First-principles data

ωB97X-D3(BJ) predicts that the gas-phase ligand exchange Ru(acac)2(CO)2 + SiH2Cl2 → Ru(acac)Cl(CO)2 + SiH2ClOC(CH3)(CHC(CH3)(O)) (acac: acetylacetonate) has a R_Ru–O (reacting bond in reactant 1) of 2.05 Å, a Mayer bond order (MBO) of the reactive Ru–O bond in the first reactant of 0.96, a Hirshfeld charge q_Ru in reactant 1 of 0.45 e, a Si–Cl bond length (reacting bond, second reactant) of 2.04 Å, a MBO(Si–Cl) for the reacting bond in the second reactant of 1.18 and a Hirshfeld charge on Si in the second reactant of 0.35 e.